compound & space group & case & theory & remark & result \\
\hline
vitreous Ga₂O₃ & - & one N2 molecule, at the limiting aperture of a single model cell, centered 1.81 Å from the closest atom of the undeformed glass, with a nearest contact of 2.26 Å from diffusant N to network O & r2SCAN+rVV10 & a learned potential made the glass; bonds of the glass change; for the intact gas, which may also react with the glass; the barrier is only a lower bound for its path & hopping distance for the barrier crossing 0.8 Å; largest net atomic displacement in the glass network on barrier crossing 0.7 Å; hopping barrier for that one jump from its shallower minimum, using coarser settings 0.46 eV; ΔE‡ for that one hop from the deeper to the shallower site (coarser settings) 1.06 eV \\
vitreous HfSiO₄ & - & reaction Hf-O + CH3OH → Hf-OCH3 + H-O of one molecule with one Hf-O bond, transition state, typical 2.11 Å bond, attacked Hf [6 O], leaving O [1 Si, 2 Hf, 92° and 135° to the bond] & r2SCAN+rVV10 & a learned potential made the glass; other bonds change too; the attacked bond doesn't fully break & atoms-in-molecules (AIM) charge on the Hf undergoing attack 2.67 e; leaving O Bader charge -1.46 e; net Bader charge on the reacting molecule's O -1.27 e; Bader charge q(H) of the transferred atom 0.67 e \\
Si₂H₆* + Cl* → SiH₃SiH₂* + HCl* on Ru(0001) predosed to 5.9 Cl per nm² & - & 1.02 nm² surface supercell & rev-vdW-DF2 & this method missed its lab check on clean surfaces' barriers; an adsorbate has partly split; it may split as it lands; the barrier may be too high, as the path starts above the reactants' lowest state; a lower path, on which other bonds change too, may exist; the barrier may be too low, as DFT didn't follow the whole path & activation barrier with respect to the separately adsorbed reactants 1.82 eV \\
a-SiO₂ (4.1 OH/nm²) & - & Cl atom (in Cl2Mo; bonded to Mo; Cl-Mo 2.24 Å) of the adsorbed product of the step O-H* + (O)2MoCl3* → (O)3MoCl2* + HCl (earlier: MoCl5 binds at O-H and loses Cl as HCl, then the grafted group loses Cl as HCl to another O-H), θ = 0.69 nm⁻² & PBEsol ΔSCF on r2SCAN+rVV10 geometries & not checked against measurements; one small patch, and a learned potential made the glass; the surface is metastable, as it has a lower form; the product may have lower forms & Cl 2p3/2 XPS chemical shift referenced to the Cl atom bonded to H in the free HCl molecule -2.02 eV \\
Al6Re & Cmcm & interstitial O next to a vacancy of Al, vacancy on the 8e Al site & DFT (PBEsol) & not checked against measurements; probably only metastable against splitting into two defects & relative formation energy of O (most stable site = 0) under extreme Al-rich conditions, at which a native defect forms at no energy cost 2.51 eV; relative formation energy of O (most stable site = 0) under extreme Re-rich conditions, at which a native defect forms at no energy cost 2.07 eV; E_f − E_f,min for O sites at mid-range chemical potentials 2.29 eV \\
Ge-O bond breaking by OH⁻(aq) in GeO₂ modeled as a Ge(OGeH₃)₂(OH)-OGeH₃ cluster & - & 3 extra explicit H2O, [etchant] = 1 M, associative pathway & r2SCAN-D4/SMD//B3LYP-D4 & this method missed its lab check & ΔG(separated reactants → reactant complex) at 25 °C -8.6 kJ mol⁻¹; free energy of TS1 with respect to the isolated reactants at 25 °C (Ge–O formation with 2 H transfers) 27.3 kJ mol⁻¹; ΔGIM relative to the sum of the isolated reactants (adduct intermediate, T = 25 °C) -11.3 kJ mol⁻¹; ΔG‡(TS2) with respect to the separated reactants for Ge–O bond scission at 25 °C 19.8 kJ mol⁻¹; ΔGPC relative to isolated reactants (T = 25 °C) -7.0 kJ mol⁻¹ \\
homogeneous gas-phase protolytic reaction between RuHF₄ and H₂ producing RuH₂F₃ and HF & - & - & r2SCAN-D4//ωB97X-D3(BJ) & the same calculation in ωB97M-V missed its lab check on activation energies; spin-contaminated & activation enthalpy at 298 K relative to the separated reactants on the doublet surface 186.8 kJ mol⁻¹ \\
rutile TiO₂ & P4₂/mnm & substitutional Pd on the Ti site, charge +1, spin 1/2, about C1 symmetry, nucleus: O with 3 Ti at 1.92 to 2.03 Å, 2.74 Å from the atom with the most spin, mean of 2 alike & hybrid DFT (HSE06) & a lower, rearranged state exists & isotropic hyperfine interaction with the oxygen-17 nucleus -5.79 MHz; ¹⁷O anisotropic HFCC A_aniso (A∥ = A_iso + 2A_aniso) -5.00 MHz; ¹⁷O CQ 1.89 MHz; ηQ 0.81; net spin within the atom's Voronoi cell 0.027 electrons; s-orbital spin population in the atom's PAW sphere 0.001 electrons \\
aminated monoclinic HfO2(001), with 3.8 bridging NH2 and 3.8 bridging OH per nm² & - & band of the bend of OH bonded to two Hf (the 2nd highest in wavenumber of 3 such; one mode per cell) at the reacting site after the step N-H* + HfCl4 → N-HfCl3* + HCl, 1.1 nm² cell & r2SCAN+rVV10 & such values missed their lab check in r2SCAN+rVV10; the product may have lower forms & harmonic wavenumber 1227 cm-1; harmonic frequency with H replaced by D 886 cm-1 \\
chd adsorbed on Ir(111) precovered with 2.5 Me-amd per nm² & - & 1.61 nm² cell, Me-amd: N,N'-dimethylacetamidinate, chd: 1,3-cyclohexadiene & optB88-vdW//rev-vdW-DF2 & the same calculation in rev-vdW-DF2 missed its lab check on clean surfaces & adsorbate binding energy (negative = attractive) -1.57 eV \\
uncovered (110) face of molybdenum & - & band of the Si-F stretch of F bonded to Si (one mode per cell) at the reacting site before the step F* + SiF3* → SiF4 (earlier: SiF4 dissociates at its bond to F), 1.1 nm² supercell & r2SCAN+rVV10 & such values missed their lab check in r2SCAN+rVV10 & harmonic wavenumber 904 cm-1 \\
NiAl thermal ALD on Al/Ni-terminated NiAl(110) using sequential Ni(CO)₄, Al(N(CH₃)₂)3 and H₂ pulses & - & doses: 10 Pa for 2 s then 100 Pa for 10 s then 100 Pa for 10 s, with 5 s purges & a mean-field microkinetic model on rev-vdW-DF2 (worse than guessing on published processes) & this model missed its lab check; growth from the precursor alone may be false; the model has no sink for the precursor's carbon, so any that stays limits growth; unlimited, CVD-like growth from an endless supply of gas, off the film's composition, with solid C favoured & net Ni atom uptake per ALD cycle at 100 °C 14 atoms/nm²; net Ni atom uptake per ALD cycle at 200 °C 6700 atoms/nm²; net Ni atom uptake per ALD cycle at 300 °C 170000 atoms/nm² \\
amorphous In-Ga-Zn-O (In:Ga:Zn = 10:1:1) & - & In atom (bonded to 5 O; 3.82 Å from the defect) at an O vacancy holding one H (charge +1; as H on metal; the missing O was bonded to 2 In and 1 Ga; nearest metals Ga at 2.0 Å, In at 2.3 Å, In at 2.7 Å, Zn at 3.7 Å and Ga at 3.8 Å) & DFT (r2SCAN) & such values missed their lab check, which had only other elements; a learned potential made the glass & ¹¹⁵In C_Q 238 MHz; asymmetry parameter η of the electric field gradient tensor 0.64 \\
monoclinic ZrO2 & P21/c & La on Zr's site, net spin 2 μB at charge +1 and 1 μB at charge 0 & hybrid DFT (HSE06) & the same atoms are lower as another defect & configuration coordinate displacement ΔQ for the +1/0 transition 2.60 amu^½ Å; maximum displacement of any atom between the q = +1 and q = 0 geometries 0.37 Å \\
uncovered (111) face of platinum & - & surface Pt atom (bonded to 9 Pt, and to C of the adsorbate; 0.2 Å above the adsorbate-free surface's top heavy atom; one of 2 alike) beside the adsorbed product of the step Et* → CH2=CH2* + H* (earlier: Et is adsorbed alone), θ = 0.94 nm⁻² & r2SCAN+rVV10 & the program warned about the relaxation's electronic state; the product may have lower forms & smallest bond length d(Pt–Pt) 2.71 Å; length of the longest platinum–platinum bond 2.89 Å; bond length between surface Pt and adsorbate C 2.09 Å \\
tetragonal (P42/nmc) phase of Hf₀.₅Zr₀.₅O₂ with cation-site Al on 3.12% of cation sites and anion-site H on 1.56% of anion sites & - & fully relaxed, single Zr₁₆Hf₁₅AlO₆₃H SQS & r2SCAN+rVV10 & - & effective coordination number (ECN) of O 3.2; average first-shell bond length of O 2.127 Å; effective coordination number (ECN) of H 2.7; average first-shell bond length of H 2.083 Å \\
CuAu-I ordered InGaAs₂ & P-4m2 & Te-vacancy pair (Te(As)–V(In)), ordered alloy, lowest-energy configuration for each charge state & DD-r2SCAN & the spin is unsure; not checked against measurements & relaxation volume of the defect with charge 0 -11.3 Å^3; biaxial strain coefficient of the formation energy, (001) plane, tensile strain positive, charge state q = 0 125 meV/%; formation energy change per unit tensile strain under uniaxial stress along [100] (tetragonal axes), lowest value over orientations, q = 0 53 meV/%; maximum strain derivative of the defect formation energy over orientations, uniaxial tension along [100] of the tetragonal cell, charge state 0 70 meV/% \\
wurtzite AlN & P6₃mc & substitutional Co on the Al site, spin-3/2 defect with charge -1 in a roughly C_3v configuration & r2SCAN on HSE06 geometries & - & summed spin population Σρ(Al) 0.07 electrons; summed spin population Σρ(Co) 2.54 electrons; summed spin population Σρ(N) 0.38 electrons \\
polar orthorhombic (Pca21) Hf0.5Zr0.5O2 with uncompensated vacancies on 1.56% of the O sites & - & (001) film at 0% biaxial strain, one quasi-random Hf16Zr16O63 cell, uniform polarization reversal through the tetragonal structure & DFT (r2SCAN) & not checked against measurements & ΔE(reversed − initial), same dopant site occupancy -0.3 meV per formula unit; spontaneous polarisation along c, taken as half the switched charge 52.7 μC/cm² \\
amorphous In-Ga-Zn-O (In:Ga:Zn = 5:1:6) & - & O atom (bonded to 2 In and 2 Zn; 3.11 Å from the defect) at an O vacancy (charge 0; the missing O was bonded to 2 In and 2 Zn; nearest metals In at 1.8 Å, In at 1.9 Å, Zn at 2.0 Å, Zn at 2.6 Å and Ga at 3.7 Å) & HSE06 on r2SCAN geometries & such values missed their lab check; a learned potential made the glass & ¹⁷O quadrupole coupling constant (C_Q) 2.35 MHz \\
α-Al₂O₃ & R-3c & substitutional Li on the Al site, total magnetic moment 1 μB for q = -1 and 0 μB for q = -2 & DD-r2SCAN & such values missed their lab check & vertical emission energy for radiative capture of an electron by the defect in charge state -1 5.90 eV; vertical electron photoionization energy of the defect in charge state -2 9.17 eV; vertical emission energy for radiative capture of a hole by the defect in charge state -2 0.98 eV; E_abs for hole photoemission to the valence band from q = -1 (vertical) 4.25 eV \\
a single W adatom on Cu(100) with Zn in a quarter of its top layer & - & - & r2SCAN+rVV10 & the adatom is metastable, as it's lower once it enters or rearranges the surface; functionals disagree on its spin; the added element's arrangement is assumed & d(ad–Cu), shortest, most stable site 2.48 Å; vertical distance above the outermost atom of the clean surface, at the minimum-energy site 1.73 Å; Bader charge at the most stable site 0.20 e; magnitude of the Hirshfeld atomic spin population N↑ − N↓ of the adatom at the minimum-energy site 3.38 μ_B \\
Ge interstitial in a-La₂O₃ & - & Fermi level at the middle of the band gap & DD-PBE0 on r2SCAN geometries & not checked against measurements; a learned potential made the glass; this method may prefer other sites & preferred charge state 2 e \\
N-covered Nb(110) at a coverage of 19.6 N atoms/nm², starting from the clean surface & - & removal of one surface atom as Nb(g), surface unit cell of 0.92 nm² & rev-vdW-DF2//r2SCAN+rVV10 & not checked against measurements; an upper bound & E_removal (easiest site found, any ligands from the surface) 8.26 eV \\